Calculated properties

compound & case & method & remark & result \\
\hline
short-circuited Rh(111)/wurtzite Ga0.67Sc0.33N(0001)/Rh(111) capacitor & 8 cation planes thick, ordered alloy with zigzag chains of the rarer cation, fcc Rh strained to fit the film, abrupt single-domain model, planes counted from the interface that the polarization points away from & r²SCAN+rVV10 & not checked against measurements & layer-averaged cation Bader charge (cation layer 7) 1.69 e; layer-averaged cation Bader charge (cation layer 8) 1.51 e \\
(001)-oriented polar orthorhombic HfO2 (space group Pca2_1) between short-circuited carbon-terminated TiC(111) electrodes & 8 cation planes thick, rock-salt TiC strained to fit the film, single domain, polarization counted from cubic fluorite, planes counted from the interface that the polarization points away from & r²SCAN+rVV10 & not checked against measurements; an electrode reconstructed; an interface reacted & layer-averaged cation Bader charge (cation layer 7) 2.65 e; layer-averaged cation Bader charge (cation layer 8) 2.44 e \\
tetragonal P4mm KNbO3(001) slab between two TiN(001) contacts held at the same potential & 16 cation planes thick, ending in NbO2 below and KO above, rock-salt TiN strained to fit the film, started as one domain, polarized toward the top interface, polarity named as it started, planes counted from the interface that the polarization points away from & r²SCAN+rVV10 & not checked against measurements; the electrode is strained by up to 6.0%; the film split into two opposed domains, so its polarization and field are only means & layer-averaged cation Bader charge (cation layer 7) 2.81 e; layer-averaged cation Bader charge (cation layer 8) 0.83 e; layer-averaged cation Bader charge (cation layer 9) 2.80 e; layer-averaged cation Bader charge (cation layer 10) 0.83 e; layer-averaged cation Bader charge (cation layer 11) 2.81 e; layer-averaged cation Bader charge (cation layer 12) 0.83 e \\